crystal	symmetry	case	functional	remark	result	lab value
LaY₅Nb₂O₁₄	C2/m	-	SevenNet-0 (machine-learned potential)	-	bulk modulus B 131 GPa	-
HfZrC₂	Pmmn	-	DFT (PBEsol)	-	volume 12.5 A^3/atom	-
1T-HfS₂	-	two-dimensional structure, 3-layer slab	DFT (PBE)	-	conduction-band effective mass 0.42 mₑ	-
Cs₂HfCl₆	Fm-3m	(111) facet, film thickness 17.9 Å	HSE06@PBE	-	CBM depth below vacuum 1.97 eV	-
CSi2N4	P21/m	(010) surface, 6.9 Å film	DFT (PBEsol)	-	CBM depth below vacuum 4.33 eV	-
Ta4WC5	Immm	(010) surface, 4.4 Å film	DFT (PBEsol)	-	average nearest-neighbor distance 2.136 Å; slab thickness between the outermost nuclei 2.423 Å; minimum interatomic distance 2.086 Å	-
SnGe	P6₃mc	(10-10) facet, d_slab = 11.2 Å, hydrogen termination	DFT-LDA	doubtful: it includes the strain energy of another functional's geometry	γ (relative to bulk and molecular H₂) 0.348 J m-2	-
β-Si3N4	P63/m	neutral N vacancy (site 2 of 2), 28-atom cell	DFT (PBEsol)	-	total spin moment per cell 1 μB; largest atomic spin magnetic moment 0.107 μB	-
vacancy-ordered double perovskite Rb₂SnBr₆	Fm-3m	-	PBE0@PBE	-	theoretical band gap 3.05 eV	-
Pd	Fm-3m	(111) surface, 13.7 Å film	PET-OMat-S (machine-learned potential)	-	γ_surf 1.27 J m-2	Pd (fcc, Fm-3m): mean surface energy 2.1 J/m²
Cd₂SeTe	P4/nmm	-	PET-OMat-S (machine-learned potential)	-	volume 26.4 A^3/atom	-
cubic CdF₂	-	-	DFT (PBE)	-	highest phonon frequency at q = 0 for the cell used in the calculation 378.3 cm^-1	-
IrNi₂Cu	Pmmm	(110) facet, film thickness 6.4 Å	DFT (PBE)	-	DOS within ~0.2 eV of E_F 1.555 states/eV per atom; spin polarisation near the Fermi level -24.40 %; largest atomic spin magnetic moment 0.709 μB	-
LiCu₂F₅	Cmcm	(001) facet, film thickness 14.6 Å	DFT (PBEsol)	-	net magnetic moment μ 0.25 Bohr magnetons per atom	-
Al₅In₃P₄As₂Sb₂	Cm	-	DFT (PBEsol)	-	hole conductivity effective mass (directional harmonic mean) 0.204 mₑ; ΔE_mix vs. Pm In₄P₂AsSb and Pm Al₄P₂AsSb 10.81 meV/atom	-
SiGe	Imm2	-1% biaxial epitaxial strain on (001), i.e. {10-10} referred to the hexagonal parent cell	DFT (PBE)	-	lattice parameter a 3.913 Å; cell length b 12.92 Å; unit-cell parameter c 6.880 Å	-
ScInSb4Se8Br2	-	sheet	PET-OMAD-S (machine-learned potential)	-	ΔE_mix vs. isostructural 2D InSb₂Se₄Br and 2D ScSb₂Se₄Br 5.909 meV/atom	-
Ti₃W₃Al₂C₄	P-3m1	Ta dopant on a Ti site (3-fold site), 1 of 12 replaced	DFT (PBE)	-	lattice parameter a 3.026 Å; unit-cell parameter c 18.79 Å; average bond length at the dopant site (3 nearest neighbors) 2.130 Å; lattice volume change on a per-atom basis 0.228 %	-
VCr2SeSTe4	-	neutral Te-on-Cr antisite (6-fold site) in a sheet, 27-atom cell, from the pure elements	DFT (PBEsol)	not the ground state; doubtful	E_form 1.39 eV	-
ScGaO3	C2/m	(001) surface, 11.7 Å film	DFT (PBE)	-	average nearest-neighbor distance 1.893 Å; slab thickness between the outermost nuclei 10.60 Å; minimum interatomic distance 1.821 Å	-
NiCoO₂	R-3m	Cu dopant on a Co site, 1 of 7 replaced	DFT (PBEsol)	-	DOS within ~0.4 eV of E_F 0.747 states/eV per atom; spin polarisation near the Fermi level -7.60 %; total spin moment per cell 1.841 μB; largest atomic spin magnetic moment 0.490 μB	-
MnFe2Ni	P4mm	-	LAK	-	DOS within ~0.4 eV of E_F 0.572 states/eV per atom; spin polarisation near the Fermi level -56.17 %; largest atomic spin magnetic moment 3.560 μB	-
Rb₄HCl₃	P4/mmm	(110) facet, film thickness 9.7 Å	DFT (PBEsol)	-	theoretical band gap 2.93 eV	-
SnSi₄C₅	Cm	B dopant on a C site (site 3 of 5), 1 of 15 replaced	PBE0	doubtful	total spin moment per cell 0.000 μB; largest atomic spin magnetic moment 0.000 μB	-